DFT-HSE06 gives monoclinic CuInI4 (C2/m, monoclinic) (4 GPa) a calculated bandgap of 0.38 eV.
DFT-PBEsol predicts that tetragonal Ni3HgAl2 (P4/mmm, tetragonal) has a near-Fermi-level density of states (DOS, window half-width ≈ 0.2 eV) of 0.466 states/eV per atom.
DFT-r2SCAN predicts that cubic Bi2Ge2O7 (Fd-3m, cubic) (uniaxial strain ∥ [001]: +1.2%) has an electron effective mass of 0.55 m₀.
rev-vdW-DF2 predicts that monoclinic PtIrGeSi (Pm, monoclinic) ((010) plane strained biaxially by +1.5%) has a calculated bandgap of 0.00 eV.